Computed values

At the DFT-HSE06 level, the B_{Si}-Mg_{Si} associate in alpha-quartz silica (P3221, No. 154) (charge 0, spin 1/2, about C1 symmetry, nucleus: Si with 4 O at 1.56 to 1.64 Å, 4.0 Å from the atom with the most spin) (remark: the isotropic part lacks core polarization) shows an isotropic ²⁹Si hyperfine coupling a of -0.17 MHz and an axial ²⁹Si hyperfine coupling b (A∥ = a + 2b) of -0.24 MHz.
According to r2SCAN on HSE06 geometries, the Pt_{Si}-C_{i} associate in diamond cubic silicon (Fd-3m, No. 227) (charge +1, spin 1/2, about Cs symmetry, nucleus: Si with 4 Si at 2.34 to 2.37 Å, 3.43 Å from the atom with the most spin, mean of 2 alike) (remark: the isotropic part lacks core polarization) has an isotropic ²⁹Si hyperfine coupling a of -25.3 MHz and an axial ²⁹Si hyperfine coupling b (A∥ = a + 2b) of -3.66 MHz.
According to r2SCAN on HSE06 geometries, a C_{Si} center in beta-silicon nitride (charge -1, spin 1/2, about C1 symmetry, nucleus: Si with 4 N at 1.72 to 1.79 Å, 3.0 Å from the atom with the most spin) (remark: this charge is never the stable one; the isotropic part lacks core polarization) has an isotropic ²⁹Si hyperfine coupling a of -70.1 MHz and an axial ²⁹Si hyperfine coupling b (A∥ = a + 2b) of -4.05 MHz.
According to DD-PBE0 on HSE06 geometries, the F_{C}-V_{Si} associate in 4H-silicon carbide (4H polytype, charge +1, spin 1, on the hexagonal site of Si and the quasi-cubic site of C, about Cs symmetry, nucleus: Si with 4 C at 1.83 to 1.90 Å, 1.83 Å from the atom with the most spin, mean of 2 alike, the higher in isotropic coupling's size of 2 such) (remark: the isotropic part lacks core polarization) has an isotropic ²⁹Si hyperfine coupling a of 10.1 MHz and an axial ²⁹Si hyperfine coupling b (A∥ = a + 2b) of -0.47 MHz.
According to PBEsol on HSE06 geometries, interstitial H next to interstitial O in zinc-blende SiGe (F-43m) (an ordered alloy, charge 0, spin 1/2, about Cs symmetry, nucleus: Si with 1 H at 1.52 Å, 1 O at 1.63 Å and 2 Ge at 2.35 Å, 3.13 Å from the atom with the most spin) (remark: this charge is never the stable one; rough, as it's sensitive to the k-mesh; the isotropic part lacks core polarization) has an isotropic ²⁹Si hyperfine coupling a of -22.7 MHz and an axial ²⁹Si hyperfine coupling b (A∥ = a + 2b) of -1.81 MHz.